First-principles data

Within HLE16, Tl3NaS2 [P-4m2, No. 115] (remark: doubtful) is found to have a direction-averaged optical dielectric constant of 6.367 and a directionally averaged long-wavelength refractive index of 2.523.